DFT results

r2SCAN+rVV10 run on SrEuBi4 (Amm2, #38) finished: minimum Bi–Bi interatomic distance = 3.15 Å, NN Eu–Bi separation = 3.37 Å, NN Sr–Bi separation = 3.43 Å
DFT (r2SCAN) run on Ca3Al2Ge2 (C2/m, #12) finished: NN Al–Ge separation = 2.50 Å, NN Ca–Ge separation = 3.05 Å, NN Ca–Al separation = 3.16 Å